| compound | theory | remark | energy of the substitutional Ge above the most stable state of Ge there [eV] | energy of the pair of substitutional Ge and a vacancy on Ru sites above the most stable state of Ge there [eV] |
|---|---|---|---|---|
| Ge grain-boundary diffusion in the (11-21)[1-100] symmetric tilt GB of HCP Ru | RPBE | the same calculation in r2SCAN missed its lab check | 0.00 | 1.51 |